DFT results

Within LAK on r²SCAN geometries, a Zn atom (bonded to 4 O; 3.80 Å from the defect) at interstitial H (charge +1; as a hydroxyl; nearest metals In at 2.6 Å, In at 2.7 Å, Ga at 3.0 Å, Ga at 3.1 Å and Zn at 3.1 Å) in low-density a-InGaZnO<sub>4</sub> (ρ = 5.24 g/cm³) (remark: such values missed their lab check; a learned potential made the glass) is found to have a quadrupole coupling C_Q of ⁶⁷Zn of 16.8 MHz.